## ReSSe (I-4m2), Br substituting for S, 1 in 8
HSE06 results
theoretical HOMO-LUMO gap: 0.544 eV
total magnetization of the cell: 1 μB
largest on-site spin moment: 0.540 μB

## InGa4NAs4 (Cm), neutral As vacancy (site 4 of 4), 30-atom cell
HISS results
theoretical HOMO-LUMO gap: 0.151 eV
total magnetization of the cell: 1 μB
largest on-site spin moment: 0.061 μB